{"compound": "ordered YOBr0.75Cl0.25", "space_group": "No. 107", "method": "GGA-PBE", "remark": "doubtful: the cell and its end members may not have kept one structure", "E_mix (ref. YOCl and YOBr, both P4/nmm) [meV atom⁻¹]": 1.211}